DFT results

Within RPBE//rev-vdW-DF2, the reaction NiCp2* → Ni(Cp)* + (Cp)* on Al-terminated Ni2Al3(10-11) (remark: DFT didn't follow the whole path; the saddle is mainly another motion than the bond's breaking) is found to have a barrier height from the adsorbed reactant to the transition state of 1.35 eV and an ETS relative to the gas-phase reactant of 0.51 eV.

Within r²SCAN+rVV10//rev-vdW-DF2, the elementary step AlH(CH3)2* → Al(CH3)2* + H* on the Al termination of Al3Ta(110) at 17.9 nm⁻² Ta precoverage (1.4 nm² cell) (remark: this method puts whole depositions too far uphill; it may split as it lands) is found to have a reaction energy E_rxn, non-interacting separate adsorbates of -0.80 eV.

B on In's site in wurtzite InN in P63mc (charge +1, 1 unpaired electron, B relaxed off the site) was studied in r²SCAN + T-matrix (remark: not checked against measurements; the defect's scattering is probably a little low; a charged defect's resonance can depend on the cell's size; leaves out scattering by the defect's spin or reorientation), where its lowest phonon resonance frequency (sharp or broad resonance) in the scattering phase shifts equals 4.5 THz.

An O atom (neighbours Zn at 2.04 Å (which has 5 O), Zn at 2.04 Å (5 O), In at 2.11 Å (5 O), In at 2.13 Å (6 O)) in amorphous phase of In-Ga-Zn-O with 2:1:2 cation stoichiometry (defect-free, quenched sample 5, 1 eV broadening, energy scale calibrated to ZnO's measured peak) was studied in LAK with a full core hole on r²SCAN geometries (remark: such values missed their lab check; a learned potential made the glass), where its leading-edge position of the O K-edge XAS at σ_abs = 0.25 Mb equals 531.77 eV, its O K-edge XAS centroid (528–548 eV) equals 538.36 eV, its location of the 1st of 4 maxima in the O K-edge absorption cross-section equals 533.3 eV, its hν at the 2nd of 4 O K-edge absorption maxima equals 535.6 eV, its oxygen K-edge NEXAFS peak position (3rd peak out of 4) equals 540.3 eV and its X-ray absorption peak energy Ep (O K edge, 4th of 4 peaks) equals 543.2 eV.